Compound & Space group & Case & Method & Remark & Result \\
\hline
As$_{5}$B$_{6}$Sb & Cm & ε$_{biax}$ = +2% in the (001) plane & GFN1-xTB (tight binding) & - & hole mass (harmonic mean over directions) 0.202 m_e; energy relative to the unstrained cell 10.31 meV/atom; mean in-plane stress, positive in tension 5.877 GPa \\
Ge$_{5}$S$_{6}$Sn & P2/m & - & PBEsol & - & volume 19.8 Å³/atom \\
Nb$_{2}$Ni$_{3}$ & I4/mmm & - & PBEsol & - & density of states within about 0.2 eV of the Fermi level 1.196 states/eV per atom \\
Pd2CuSn & P4/mmm & at 2 GPa & HSE06 & - & volume 15.2 Å³/atom \\
Ga$_{5}$NiTaTi & P4/mmm & - & r²SCAN & - & density 8.801 g/cm³; mean distance to the nearest neighbour 2.650 Å; lattice constant a 3.748 Å; lattice constant c 8.544 Å; mean distance from the Ga site to its 12 nearest neighbours 2.793 Å \\
Cu5Hg & Cmmm & - & HSE06 & - & elastic Debye temperature 249.2 K \\
HfO$_{4}$Si & I4$_{1}$/amd & ε$_{biax}$ = +1% in the (001) plane & HSE06+BSE & - & energy of the lowest bright exciton 6.470 eV; refractive index at 589 nm with excitons 2.017 \\
CrO$_{2}$Sr & P4/mmm & ε$_{biax}$ = +2% in the (100) plane & PBEsol & - & net magnetic moment 0.00 μB/atom \\
DyNb2Al4 & I4/mmm & - & PBEsol & - & density of states within about 0.2 eV of the Fermi level 1.524 states/eV per atom; spin polarisation near the Fermi level -59.95 %; largest spin moment on one atom 4.782 μB \\
AlInSe$_{2}$ & C2/c & - & r²SCAN & without LO-TO splitting & highest zone-center phonon frequency 424 cm-1 \\
CdF$_{6}$MgRb$_{2}$ & Fm$\bar{3}$m & ε$_{biax}$ = +1% in the (001) plane & r²SCAN & - & energy relative to the unstrained cell 1.001 meV/atom; mean in-plane stress, positive in tension 1.440 GPa \\
Ag$_{7}$Cu & Fm$\bar{3}$m & - & GFN1-xTB (tight binding) & - & lowest optical phonon at the zone centre (negative if imaginary) 51.60 cm⁻¹ \\